Task: estimate the HSE06 on r2SCAN+rVV10 geometries result for layered hexagonal AlN with Hf donors on 18.8% of the cation sublattice and compensating metal-site vacancies on 6.25% of it, flat layers imposed (σ = 0, single SQS configuration, Al₃₆Hf₉N₄₈) (remark: this method missed its lab check).
Answer: calculated band gap E_g (counting any defect levels) 3.1 eV

Task: estimate the DD-PBE0 on r2SCAN+rVV10 geometries result for perovskite-phase CaTiO₃ ((110) film clamped to the lattice of SrRuO3, space group Pna21) (remark: not checked against measurements).
Answer: calculated band gap E_g 4.1 eV

Q: What does r2SCAN+rVV10 give for Pca2₁ ZrO₂ with 6.25% Lu on cation sites, compensated by vacancies on 1.56% of O sites ((111) film, +2% epitaxial strain, one Zr₃₀Lu₂O₆₃ SQS supercell) (remark: not checked against measurements)?
A: The calculated band gap E_g (counting any defect levels) is 3.8 eV.

Q: What does HSE06 give for Gd,Ti-codoped t-ZrO₂ (P42/nmc) with 12.5% Gd and 6.25% Ti on the cation sublattice and 3.12% of O sites vacant for charge compensation (σ = 0, single SQS configuration, Zr₂₆Gd₄Ti₂O₆₂) (remark: not checked against measurements; the tetragonal cell is distorted, and is tetragonal only on average; 4f levels left out)?
A: The calculated band gap E_g (counting any defect levels) is 5.0 eV.

Q: What does HSE06 on r2SCAN+rVV10 geometries give for SrTiO₃ (perovskite, 8 f.u.) with Gd-for-Sr substitution (×2) and Sr vacancy (×1) (lowest-energy configuration found, zero stress, space group Pmm2) (remark: not checked against measurements; 4f levels left out)?
A: The calculated band gap E_g is 3.5 eV.

Task: estimate the PBEsol result for Pca2₁ HfO₂ with 6.25% Pr on cation sites, compensated by vacancies on 1.56% of O sites (σ = 0, single SQS configuration, Hf₃₀Pr₂O₆₃) (remark: not checked against measurements; 4f levels left out).
Answer: calculated band gap E_g (counting any defect levels) 3.4 eV

Task: estimate the HSE06 on r2SCAN+rVV10 geometries result for t-phase ZrO₂ (space group P42/nmc) with 6.25 cation% Si (+3% biaxial strain relative to the polar phase's (111) plane, lowest-energy orientation for this phase, one Zr₃₀Si₂O₆₄ SQS cell) (remark: not checked against measurements; the tetragonal cell is distorted, and is tetragonal only on average).
Answer: calculated band gap E_g (counting any defect levels) 5.6 eV

Task: estimate the r2SCAN+rVV10 result for the 180° domain wall on (100) in polar orthorhombic (Pca21) ZrO2 (with the tetragonal pattern kept and the polar layers in register, at +1% biaxial strain across the polar axis) (remark: not checked against measurements).
Answer: calculated band gap E_g (of a single domain, on the supercell's k-mesh) 4.4 eV, calculated band gap E_g (with the walls, on the supercell's k-mesh) 4.4 eV, valence-band edge shift with respect to the single domain 0.00 eV and conduction band edge energy referenced to the single-domain conduction band edge -0.04 eV

Q: What does HSE06 on r2SCAN+rVV10 geometries give for Ti-site-substituted BaTiO₃ in the perovskite structure (4 Sn per 8 f.u.) (one quasi-random cell, stress-free, space group Cc) (remark: not checked against measurements)?
A: The calculated band gap E_g is 4.3 eV.

Task: estimate the HSE06 on r2SCAN+rVV10 geometries result for Ce-alloyed polar Pca2₁ Hf₀.₅Zr₀.₅O₂ with Ce on 9.38% of cation sites (fully relaxed, one Zr₁₅Hf₁₄Ce₃O₆₄ SQS, uniform switching through the tetragonal P4_2/nmc structure).
Answer: calculated band gap E_g (at the transition state) 4.0 eV

Q: What does HSE06 on r2SCAN+rVV10 geometries give for antipolar orthorhombic (Pbca) Hf₀.₅Zr₀.₅O₂ doped with 6.25 cat.% Ce (-3% biaxial strain relative to the polar phase's (111) plane, lowest-energy orientation for this phase, one Hf₁₅Zr₁₅Ce₂O₆₄ SQS cell) (remark: not checked against measurements)?
A: The calculated band gap E_g (counting any defect levels) is 4.3 eV.

Task: estimate the r²SCAN result for polar orthorhombic (Pca21) Hf0.25Zr0.75O2 with Ge on 3.12% of the cation sites (stress-free, one quasi-random Zr24Hf7GeO64 cell) (remark: not checked against measurements).
Answer: calculated band gap E_g (counting any defect levels) 4.4 eV

Q: What does HSE06 on r2SCAN+rVV10 geometries give for rutile TiO₂ with 2 Ga_Ti and 1 V_O per 8-f.u. cell (most energetically favorable configuration examined, (001) film with +2% biaxial misfit strain, symmetry P1) (remark: not checked against measurements)?
A: The calculated band gap E_g is 3.7 eV.

Q: What does HSE06 on r2SCAN+rVV10 geometries give for an anatase TiO₂ supercell of 16 formula units with 2 Ti replaced by Gd and 1 O vacancy (lowest-energy configuration found, zero stress, space group P1) (remark: not checked against measurements; the anatase cell is probably only metastable; 4f levels left out)?
A: The calculated band gap E_g is 3.7 eV.

Q: What does HSE06 on r2SCAN+rVV10 geometries give for wurtzite GaN containing 8.33 at.% indium relative to total cations (zero stress, one Ga₄₄In₄N₄₈ SQS supercell, coherent switching path through the planar layered-hexagonal structure)?
A: The calculated band gap E_g (at the transition state) is 2.5 eV.

Task: estimate the LDA result for monoclinic HfO₂ (P21/c) alloyed with Si at 6.25% of the metal sites (-1% biaxial strain relative to the polar phase's (111) plane, lowest-energy orientation for this phase, one Hf₃₀Si₂O₆₄ SQS cell) (remark: not checked against measurements; the monoclinic phase is strongly distorted).
Answer: calculated band gap E_g (counting any defect levels) 4.4 eV

Task: estimate the HSE06 on r2SCAN+rVV10 geometries result for orthorhombic Pca2₁ HfO₂ ((101) film, biaxial in-plane strain of -2%) (remark: not checked against measurements).
Answer: calculated band gap E_g 6.2 eV

Task: estimate the r²SCAN result for Pca2₁ Hf₀.₅Zr₀.₅O₂ with 3.12% Zn on cation sites, compensated by vacancies on 1.56% of O sites ((111) film, -2% epitaxial strain, one Zr₁₆Hf₁₅ZnO₆₃ SQS supercell) (remark: not checked against measurements).
Answer: calculated band gap E_g (counting any defect levels) 4.0 eV

Q: What does HSE06 on r2SCAN+rVV10 geometries give for rutile-structured TiO₂ (epitaxial (101) film with 25% of the strain needed to match RhO₂, P21/c symmetry) (remark: not checked against measurements)?
A: The calculated band gap E_g is 3.4 eV.

Task: estimate the HSE06 on r2SCAN+rVV10 geometries result for rock salt GaN with Er on 16.7% of the cation sites (stress-free, one quasi-random Ga40Er8N48 cell) (remark: this method missed its lab check; 4f levels left out).
Answer: calculated band gap E_g (counting any defect levels) 2.6 eV

Q: What does HSE06 on r2SCAN+rVV10 geometries give for tetragonal (P42/nmc) Hf0.5Zr0.5O2 with Ca on 3.12% of the cation sites and compensating vacancies on 1.56% of the O sites (clamped to the polar phase's (111) plane at -3% biaxial strain, in its own lowest orientation, one quasi-random Zr16Hf15CaO63 cell) (remark: not checked against measurements; the tetragonal cell is distorted, and is tetragonal only on average)?
A: The calculated band gap E_g (counting any defect levels) is 5.1 eV.

Q: What does LDA give for perovskite SrTiO3 with 4 Ba for Sr in 8 formula units (one quasi-random cell, (001) film clamped to the lattice of LaNiO3, space group P42mc) (remark: not checked against measurements; functionals give different forms of the perovskite cell; for one orientation of the dopants)?
A: The calculated band gap E_g is 1.9 eV.

Q: What does r2SCAN+rVV10 give for the 180° domain wall on (100) in polar orthorhombic (Pca21) Hf₀.₅Zr₀.₅O₂ (with the tetragonal pattern reversed and the polar layers in register, cations ordered in planes that alternate along c) (remark: not checked against measurements)?
A: The calculated band gap E_g (of a single domain, on the supercell's k-mesh) is 4.5 eV, the calculated band gap E_g (with the walls, on the supercell's k-mesh) is 4.5 eV, the valence-band edge shift with respect to the single domain is -0.03 eV and the conduction band edge energy referenced to the single-domain conduction band edge is -0.01 eV.

Task: estimate the HSE06 on r2SCAN+rVV10 geometries result for TiO₂ (rutile phase, 8-f.u. supercell, 1 Ti replaced with Ge) (C2/m film in (110) orientation, strained -2% along both in-plane directions) (remark: not checked against measurements; for one orientation of the dopants).
Answer: calculated band gap E_g 3.5 eV